MACE-MPA-0 (machine-learned potential) gives Ti3Hf2CrN6 (P-6, #174) a volume of 11.1 Å³/atom.
PET-MAD-S 1.6 (machine-learned potential) gives HfIrSi2 (Pmn21) a volume of 15.1 Å³/atom.